Calculated properties

gaseous Nb(iPr)Cl3 (name: trichloro(isopropyl)niobium) was studied in ωB97M-V//ωB97X-D3(BJ) (remark: not checked against measurements), where its adiabatic ionization potential equals 7.22 eV.

Within ωB97M-V//ωB97X-D3(BJ), gaseous Hf(NMe2)2(O2CH) (name: bis(dimethylamido)(formato)hafnium) (remark: not checked against measurements) is found to have an adiabatic ionization potential of 5.04 eV.

gaseous VCl3(NEt2) (name: trichloro(diethylamido)vanadium) was studied in B2GP-PLYP-D3(BJ)//ωB97X-D3(BJ) (remark: not checked against measurements; the double hybrid and the other functionals disagree; spin-contaminated; the ion is at best metastable), where its adiabatic ionization potential equals 6.45 eV.

Within PBE0-D3(BJ)//ωB97X-D3(BJ), gaseous TeH(NHtBu) (name: (tert-butylamido)hydridotellurium) (remark: not checked against measurements; the ion is at best metastable) is found to have an adiabatic ionization potential of 7.38 eV.

Within ωB97M-V//ωB97X-D3(BJ), gaseous SbCl(OiPr) (name: chloro(isopropoxo)antimony) (remark: not checked against measurements) is found to have an adiabatic ionization potential of 7.46 eV.

gaseous Nb(O)Et2 (name: diethyloxoniobium) was studied in ωB97M-V//ωB97X-D3(BJ) (remark: not checked against measurements), where its adiabatic ionization potential equals 6.42 eV.

Within ωB97M-V//ωB97X-D3(BJ), gaseous GaMe(hmds) (name: (bis(trimethylsilyl)amido)(methyl)gallium) (remark: not checked against measurements) is found to have an adiabatic ionization potential of 5.45 eV.

gaseous LaCl3(thf) (name: trichloro(tetrahydrofuran)lanthanum) was studied in r²SCAN-D4//ωB97X-D3(BJ) (remark: not checked against measurements), where its adiabatic ionization potential equals 9.23 eV, its adiabatic EA equals 0.63 eV and its vertical electron detachment energy of the anion equals 1.16 eV.

Within r²SCAN-D4//ωB97X-D3(BJ), gaseous CdBr2 (name: cadmium dibromide) (remark: not checked against measurements; this method's vertical and adiabatic electronic energies are in an impossible order, so at least one is poor) is found to have an adiabatic ionization potential of 10.08 eV.

gaseous V(iPr)Cl3 (name: trichloro(isopropyl)vanadium) was studied in CCSD(T)//ωB97X-D3(BJ) (remark: not checked against measurements; this method's vertical and adiabatic electronic energies are in an impossible order, so at least one is poor), where its adiabatic ionization potential with rearrangement of the cation equals 8.52 eV.

gaseous Mn(EtCp)(OH) (name: (ethylcyclopentadienyl)(hydroxo)manganese) was studied in ωB97M-V//ωB97X-D3(BJ) (remark: not checked against measurements), where its adiabatic ionization potential equals 7.42 eV and its vertical electron affinity EA_v equals 0.14 eV.

Within ωB97M-V//ωB97X-D3(BJ), gaseous BBr2(NHMe2) (name: dibromo(dimethylamine)boron) (remark: not checked against measurements) is found to have an adiabatic ionization potential of 5.21 eV.

Within CCSD(T)//ωB97X-D3(BJ), gaseous GeCl4(NH3) (name: amminetetrachlorogermanium) (remark: not checked against measurements; DFT may falsely share the charge between the ion's pieces) is found to have an adiabatic ionisation potential (AIP) for forming the cation as weakly bound fragments of 9.64 eV.

Within ωB97M-V//ωB97X-D3(BJ), gaseous SbCl2(thf) (name: dichloro(tetrahydrofuran)antimony) (remark: not checked against measurements) is found to have an adiabatic ionization potential of 6.40 eV.

gaseous Cr(CO)5(CNMe) (name: pentacarbonyl(methyl isocyanide)chromium) was studied in ωB97M-V//ωB97X-D3(BJ) (remark: not checked against measurements; far from the other functionals; the double hybrid and the other functionals disagree), where its adiabatic ionization potential equals 6.92 eV.

gaseous PH(hmds) (name: (bis(trimethylsilyl)amido)hydridophosphorus) was studied in ωB97M-V//ωB97X-D3(BJ) (remark: not checked against measurements), where its adiabatic ionization potential equals 6.36 eV.